Simulation summary

We ran TASK on r2SCAN geometries on 1.56 at.% Pb-substituted Si (Fd-3m, impurity density 7.7×10²⁰ cm⁻³) (non-SOC calculation, ordered array of neutral impurities, host at its undoped r2SCAN lattice constants) (remark: not checked against measurements) and found that its number of free carriers per dopant atom in the host bands is 0.00. We ran HSE06 on r2SCAN geometries on Sc-doped β-Ga2O3 (C2/m, 4.17% of Ga sites substituted, 1.6×10²¹ cm⁻³) (ordered array of neutral impurities, 6 nearest-neighbor O, pure host's r2SCAN lattice, local symmetry C_s, spin-orbit coupling neglected) (remark: not checked against measurements) and found that its number of free carriers per dopant atom in the host bands is 0.00, its theoretical undoped host band gap is 4.149 eV and its theoretical E_g between filled and empty bands (doped supercell, sampled k-points) is 4.303 eV. When 4H-SiC (P63mc) with Al on 2.08% of the C sites (1.0×10²¹ cm⁻³) (periodic array of neutral dopants, site beside 4 Si (hexagonal), at the undoped r2SCAN lattice, site symmetry 3m, no spin-orbit coupling) is calculated with LAK on r2SCAN geometries (remark: not checked against measurements; another form is close in energy, and other methods may prefer it; one dopant per cell can't show mixed charge states), the number of free carriers per dopant atom in the host bands is 0.00. We ran DFT (r2SCAN) on heavily bismuth-doped InP (F-43m, 1.2×10²¹ dopant atoms/cm³ on 6.25% of the phosphorus sites) (periodically repeated neutral impurity, at the pure host's r2SCAN+rVV10 lattice constants, SOC not included) (remark: not checked against measurements) and found that its number of free carriers per dopant atom in the host bands is 0.00.